First-principles data

crystal; symmetry; system; theory; remark; result
one adsorbed Fe atom on an Zr(0001) substrate; -; -; DFT (PBEsol); "the adatom is metastable, as it's lower once it enters or rearranges the surface; functionals disagree on its spin"; "nearest-neighbour distance to Zr at the preferred adsorption site 2.36 Å; perpendicular height over the clean surface's highest atom, in the most favorable site 1.52 Å; adatom local spin magnetic moment, magnitude, by Hirshfeld analysis at the energetically most favorable site 0.00 μ_B"
missing O atom near the interface of amorphous ZrO2 with amorphous SiO2; -; 3.0 Å into the amorphous ZrO2 from interface 2, at a site bonded to 4 Zr; DFT (r2SCAN); "one site in one model; a lower structure may be missing; the same calculation in HSE06 missed its lab check"; effective correlation energy U for defect charge q = +1 -0.70 eV
orthorhombic MoN; Pnma; chromium diffusing by the vacancy mechanism, on Mo's site, paired with a vacancy of Mo, axes b < c < a; RPBE on r2SCAN geometries; -; m_Cr at the TS 1.00 μ_B
antipolar o-Hf0.5Zr0.5O2 (100) film (Pbca, freestanding, 6 cation layers thick); -; indexed on a 10.0 × 5.2 × 5.1 Å cell, Hf and Zr in alternate planes, bare; r2SCAN+rVV10; "not checked against measurements; it may have no barrier to the lower form; only metastable"; "specific surface energy (mean of both faces) 2.23 J/m^2; energy measured from that of the bulk P21/c monoclinic structure 638.0 meV per cation; relative energy (vs. this slab's lowest-energy structure found) 89 meV per cation; magnitude of the vacuum-level offset between the two faces 0.00 eV"